DFT results

[PET-MAD-S 1.6 (machine-learned potential)] AlVNb6 (Pm-3): lowest optical-branch frequency at the BZ center (negative for an imaginary mode) = 104.4 cm-1